Calculated properties

DFT (PBEsol) gives Pca2₁ ZrO$_2$ with 6.25% Al on cation sites and 3.12% F on anion sites (zero stress, single Zr$_{30}$Al$_2$O$_{62}$F$_2$ SQS, homogeneous polarization switching via the tetragonal phase) (remark: not checked against measurements) a ferroelectric switching energy barrier of 41.7 meV per formula unit, an end-point energy difference of the switching path (final minus initial) at fixed dopant arrangement of 24.1 meV per formula unit and a half the switched polarization along c of 45.8 μC/cm². DFT-LDA gives polar orthorhombic (Pca21) HfO$_2$ with Ba on 3.12% of the cation sites and compensating vacancies on 1.56% of the O sites ((001) film, equibiaxial strain +2%, one SQS realization (Hf$_{31}$BaO$_{63}$), lowest unconstrained path found for polarization switching in 32 f.u.) (remark: not checked against measurements; the path passes a structure below both polar states; its saddle is one of uniform reversal) a ferroelectric switching energy barrier of 27.7 meV per formula unit. DFT-LDA gives polar orthorhombic Hf$_{0.5}$Zr$_{0.5}$O$_2$ (space group Pca2₁) ((111) film, -3% biaxial strain, Hf$_{16}$Zr$_{16}$O$_{64}$ SQS cell, homogeneous polarization switching with polar and spacer layers interchanged) (remark: not checked against measurements) a ferroelectric switching energy barrier of 32.1 meV per formula unit and a half the switched polarization along c of 61.9 μC/cm². DFT (PBEsol) predicts that polar orthorhombic (Pca21) ZrO2 with Sc on 3.12% of the cation sites and F on 1.56% of the anion sites (stress-free, one quasi-random Zr31ScO63F cell, uniform polarization reversal through the tetragonal structure) (remark: not checked against measurements) has a ferroelectric switching energy barrier of 43.2 meV per formula unit, an end-point energy difference of the switching path (final minus initial) at fixed dopant arrangement of 3.6 meV per formula unit and a half the switched polarization along c of 53.0 μC/cm².